interstitial H near the interface of amorphous ZrO2 on amorphous Al2O3 (2.2 Å into the amorphous Al2O3 from interface 1, bonded to 1 O at charge +1, bonded to 1 Al at charge -1) was studied in r2SCAN meta-GGA (remark: one site in one model; shallow levels aren't counted), where its energetically favored charge state with the Fermi level at the top of the valence band of amorphous ZrO₂ equals 1 e and its stable charge q with the Fermi energy at the amorphous ZrO₂ conduction-band edge equals -1 e.